Simulation summary

1. Nb$_2$O$_2$F$_3$ (001) in C2/c, no. 15, 10.7 Å thick: HSE06 electron affinity 3.37 eV
2. MnSn$_4$Te$_5$ (110) in I4, no. 79, 20.7 Å thick: PBEsol (remark: not the ground state) electron affinity 3.94 eV
3. K$_6$O$_2$Se (11$\bar{2}$0) in P$\bar{3}$1m, no. 162, 6.9 Å thick: HSE06 electron affinity 0.99 eV
4. zinc(II) selenide (ZnSe) in Pmmn, no. 59, (010) face, 12.3 Å thick: SCAN+rVV10 electron affinity 3.79 eV [measured: ZnSe (F-43m): electron affinity = 4.09 eV (300 K)]
5. lithium orthotantalate (Li$_3$TaO$_4$) in C2/m, no. 12, (010) face, 6.1 Å thick: r2SCAN electron affinity 2.17 eV
6. magnesium selenate (MgSeO$_4$) in I$\bar{4}$, no. 82, (100) face, 10.8 Å thick: PBEsol electron affinity 4.94 eV
7. Ge$_2$HfTiO$_6$ (11$\bar{2}$0) in R3m, no. 160, 8.4 Å thick: HSE06 electron affinity 2.40 eV
8. BiSbTe2Se, neutral Se-on-Te antisite (site 1 of 4) in a sheet, 20-atom cell: LAK (remark: doubtful) electron affinity 4.51 eV
9. Cu2SiS3 in Imm2, (010) surface, 10.8 Å film: HSE06 electron affinity 3.98 eV
10. SrCa$_2$Te$_3$ (010) in Immm, no. 71, 9.6 Å thick: optB88-vdW electron affinity 2.89 eV
11. InTiF$_5$ (010) in Imm2, no. 44, 8.9 Å thick: HSE12 electron affinity 4.53 eV
12. BiSF in P3m1, no. 156, nanosheet, 3-layer: mBEEF (remark: doubtful) electron affinity 7.14 eV
13. zircon-type LuCrO$_4$ (110), 4.9 Å thick: r2SCAN electron affinity 5.19 eV
14. SrHI, S substituting for I in a sheet, 1 in 8: HISS (remark: doubtful) electron affinity 5.34 eV
15. PtCaH4(100) surface in Immm, d_slab = 7.7 Å: LDA electron affinity 4.09 eV
16. CaAuSb (11$\bar{2}$0) in P6$_3$mc, no. 186, 4.6 Å thick: HSE06 electron affinity 3.17 eV
17. WReS4, sheet: HSE06 electron affinity 5.64 eV
18. GaAl$_4$As$_3$Sb$_2$ (100) in I$\bar{4}$m2, no. 119, 4.2 Å thick: r2SCAN electron affinity 3.73 eV
19. Mg$_2$Si$_3$O$_8$ (110) in C2/m, no. 12, 4.7 Å thick: optB88-vdW electron affinity 4.05 eV
20. MgPb$_3$S$_2$Se$_2$ (11$\bar{2}$0) in R3m, no. 160, 6.2 Å thick: PBEsol electron affinity 3.96 eV
21. baryte-type cesium permanganate (001), 4.0 Å thick: SG4 electron affinity 4.58 eV
22. ThIrBi (110) in F$\bar{4}$3m, no. 216, 9.6 Å thick: r2SCAN+SOC electron affinity 3.33 eV
23. LaYBi$_2$ (11$\bar{2}$0) in R$\bar{3}$m, no. 166, 4.5 Å thick: r2SCAN+SOC electron affinity 3.31 eV
24. cadmium(II) oxide (CdO) in I4/m, no. 87, (101) face, 10.4 Å thick: PBEsol electron affinity 4.92 eV
25. platinum(IV) sulfide (PtS$_2$) in Fd$\bar{3}$m, no. 227, (001) face, 12.5 Å thick: PBEsol electron affinity 5.42 eV
26. InS, sheet: LDA electron affinity 4.94 eV
27. Sn$_2$PtSe$_6$ in R$\bar{3}$, no. 148, nanosheet, 2-layer: vdW-DF3-opt2 electron affinity 4.98 eV
28. Pt2SSe3 in P21/m, sheet, 1 layer: r2SCAN+D3(BJ) electron affinity 4.41 eV
29. RbLiCdS$_2$ (010) in C2/m, no. 12, 8.4 Å thick: r2SCAN+D3(BJ)-ATM electron affinity 2.46 eV
30. KTaN2 in I-42d, (110) surface, 8.2 Å film: r2SCAN electron affinity 2.38 eV
31. bismuth niobate (BiNbO$_4$) in C2/c, no. 15, (010) face, 16.8 Å thick: HSE06 electron affinity 4.43 eV
32. Sr$_2$OTe (110) in Cmcm, no. 63, 8.1 Å thick: HSE06 electron affinity 1.84 eV